TiTeS (P3m1) / r²SCAN+rVV10 / theoretical band gap 0.0 eV
hexagonal Rb2Pt3Tl4Pb (P6/mmm) / r²SCAN / volume 39 Å³/atom
SnSe grown at 310 °C (anion share 1) with Na at a doping level of 10^18.2 cm⁻³ / VASP (PBEsol with hybrid band edges) / log10 of the holes per cm³ 18.30 / supersaturation -0.289 eV
Cs2LiCoH6 (P-3m1) / r²SCAN / energy of formation -0.4 eV/atom